DFT results

A neutral Se-on-Pb antisite defect (next to 4 Se and 2 Te) in Pb₂Se₃Sn₄Te₃ in P2/m (24 atoms per supercell, pure elements as reference) was studied in revPBE (remark: doubtful: it includes the strain energy of another functional's geometry), where its formation energy equals 1.81 eV.
Within LDA, neutral interstitial Ni in Al₅Cu₂Ni₂Pt in P3m1 (30 atoms per supercell, pure elements as reference) is found to have a formation energy of -0.89 eV.
A neutral vacant N site in CNZr₂ in P4/mmm (32 atoms per supercell, pure elements as reference) was studied in PBEsol, where its formation energy equals 3.64 eV.
A neutral H interstitial in barium titanate in Pm (30 atoms per supercell, pure elements as reference) was studied in MACE-MPA-0+D3(BJ) (machine-learned potential), where its formation energy equals 0.29 eV.
A neutral S-on-Te antisite in V2S3Te in P3m1 (24-atom cell, from the pure elements) was studied in PBE+D3(BJ), where its formation energy equals -1.31 eV.
Within PBE, a neutral O interstitial in Au₇Cu in C2/m (24-atom supercell, Au-rich conditions) (remark: doubtful) is found to have a formation energy of 0.39 eV.
A neutral vacant Au site in AuLi₃ in Fm-3m (32-atom supercell, Au-rich conditions) was studied in PBEsol, where its formation energy equals 1.75 eV.
Within r²SCAN+D3(BJ), a neutral Nb-on-W antisite defect in NbS₄W in P-6m2 (24 atoms per supercell, pure elements as reference) (remark: doubtful: it includes the strain energy of another functional's geometry) is found to have a formation energy of -0.87 eV.
Within PET-OMat-S (machine-learned potential), a neutral Mo vacancy (next to 6 S) in Mo2S3Se in P-3m1 (36-atom cell, from the pure elements) (remark: doubtful: it includes the strain energy of another functional's geometry) is found to have a formation energy of 5.99 eV.
A neutral lattice vacancy in germanium in P-3m1 (36 atoms per supercell, pure elements as reference) was studied in PET-OMat-S (machine-learned potential), where its formation energy equals 2.49 eV. As measured, Ge (Fd-3m) has a vacancy formation energy of 192.9 kJ/mol, or 1.999 eV.
Within r2SCAN, a neutral vacant O site in rhodium(III) oxide in R-3c (40-atom supercell, Rh-rich conditions) (remark: doubtful: it includes the strain energy of another functional's geometry) is found to have a formation energy of 1.83 eV.
Within r²SCAN+rVV10, a neutral vacant O site (next to 1 Pb and 3 Sn) in O₂PbSn in Pmm2 (24 atoms per supercell, pure elements as reference) (remark: doubtful: it includes the strain energy of another functional's geometry) is found to have a formation energy of 4.41 eV.